First-principles data

Bi₅Y₆Sb [C2/m] was studied in HSE06, where its computed electronic band gap equals 0.00 eV. Sc₂YSe₃ [Immm] was studied in r2SCAN, where its computed electronic band gap equals 0.00 eV. Within HSE06, ZnNiY₂Si₂ [Pmm2] is found to have a computed electronic band gap of 0.00 eV. C₂₂H₂₇Cl₂NPb [C2] was studied in r2SCAN+rVV10, where its computed electronic band gap equals 4.34 eV. NiCaSr₃ [P2₁/m] was studied in r2SCAN, where its computed electronic band gap equals 0.00 eV. Within HSE06, VHBr₄ [C2/c] is found to have a computed electronic band gap of 2.41 eV. C₁₈H₂₄N₆O₆S₂ [P-1] was studied in HSE06, where its computed electronic band gap equals 3.81 eV. Within HSE06, La3Cr2N6 [I4/mmm] is found to have a computed electronic band gap of 0.00 eV.